Simulation summary

We ran r2SCAN on monoclinic Ti4TaOs (001) (C2/m) and found that its vacuum work function is 3.69 eV.

We ran r2SCAN, from the elastic constants on BaZn2O3 (Immm) and found that its polycrystalline longitudinal sound velocity is 5.54 km/s, its polycrystalline shear wave velocity v_s is 2.91 km/s and its Debye temperature θ_D calculated from elastic constants is 405 K.

We ran HSE06 on trigonal NdHfSbO6 (P312) (remark: 4f moments left out) and found that its net spin moment is 0.00 μB/atom.

We ran HSEsol on wurtzite zinc telluride and found that its enthalpy of formation is -0.58 eV per atom. Experiment gives ZnTe (cubic, F-43m) a formation enthalpy of -120 kJ/mol.

When Cu3TaTe2Se2 (Cmm2) is calculated with r2SCAN, the enthalpy of formation is -0.46 eV per atom.

When rhombohedral ThRh4Zn3 (R-3m) is calculated with r2SCAN, the V/N is 15.7 Å³/atom.

We ran r2SCAN+U on MnTeO3 (Pnma) and found that its net spin moment is 0.00 μB/atom.

We ran Boltzmann equation in r2SCAN on Ga2SbP (I-42d) and found that its off-diagonal share of the lattice thermal conductivity at 300 K from r2SCAN Boltzmann transport is 0.46 %, its r2SCAN Boltzmann-transport lattice thermal conductivity anisotropy (highest/lowest direction) at 300 K is 1.14, its lattice thermal conductivity along the least conductive direction at 300 K (BTE, r2SCAN) is 25.79 W/m-K, its mean relative phonon linewidth at 300 K (BTE, r2SCAN) is 0.50 % and its average lattice thermal conductivity at 300 K from the Boltzmann transport equation with r2SCAN is 28.13 W/m-K.

When Zn2Ga2O5 (Cmcm) is calculated with r2SCAN, the enthalpy of formation is -1.83 eV per atom.

We ran anisotropic Eliashberg theory in r2SCAN on tetragonal Sr2Pd7ZnP3 (I-4m2) and found that its anisotropic Eliashberg T_c (r2SCAN, with any spin-orbit correction) is 0.1 K.

When monoclinic Pb3TiO5 (P21) is calculated with G0W0 from r2SCAN, with spin-orbit coupling where it matters, at 300 K, the n-type DOS effective mass m_d* at the G₀W₀ level is 1.89 mₑ.

When Hf2GaC (P63/mmc) is calculated with r2SCAN, from the Fermi surface, the direction-averaged plasma frequency is 4.26 eV.

When cubic Nb3Sb2Te5 (111) (I-43m) is calculated with r2SCAN (remark: may be polar), the specific surface energy is 0.90 J/m^2.

We ran Boltzmann equation in the hybrid HSE06 on Mg2VO3 (P-3m1) (remark: without scattering by spins) and found that its κ_lat anisotropy (most conductive over least conductive direction) at T = 300 K in HSE06 is 1.35, its smallest eigenvalue of the HSE06 κ_l tensor at 300 K is 23.76 W/m-K and its average lattice thermal conductivity at 300 K from the Boltzmann transport equation (HSE06) is 29.35 W/m-K.

We ran vdW-DF-cx on Bi2Sb2S3 (R-3m) and found that its density is 6.72 g/cc, its ΔE vs. competing phases is 30 meV atom⁻¹ and its electronic density of states at the Fermi level N(E_F) is 0.03 per eV per atom.

We ran r2SCAN+rVV10 on monoclinic Tb2OCl3 (20-1) (C2/m) and found that its specific surface energy is 0.18 J/m^2.